At the r²SCAN+rVV10 level, the reaction RuO4 → RuO3* + O* (opening one of the surface's Si-O bonds) on dried amorphous SiO2, with strained, exposed Si and 1.4 free OH per nm² (1.45 nm² cell) (remark: an unconfirmed saddle; one patch of a glass that a learned potential made; the slab has a lower form) shows a Bader charge of the reacting Si atom at the transition state of 3.33 e and a Bader charge of the reacting Ru atom at the transition state of 2.37 e.
According to r²SCAN+rVV10, the etch step (*N)2(*NH)Si(OH) + H2O(g) → (*N)2Si(OH)2···*NH2 (H2O adding across the Si-N back bond (to *NH)) on β-Si₃N₄(0001) with surface group densities of 6.0 nm⁻² for NH₂ and 6.0 nm⁻² for NH (computational cell spanning 1.50 nm² in the surface plane) (remark: charges from the smooth valence density) has a Bader charge of the reacting Si atom at the transition state of 3.10 e, a Bader charge of the reacting N atom at the transition state of -1.90 e, a Bader charge of the reacting O atom at the transition state of -1.40 e and a Bader charge of the reacting H atom at the transition state of 0.56 e.